Formula, Theory, Remark, "Surface reaction energy ΔE, each adsorbate in its own cell [eV]"
"O-transfer step from adsorbed CHCO to the Ru(10-11) surface, CHCO* → CHC* + O*", optB88-vdW//rev-vdW-DF2, not checked against measurements, -0.91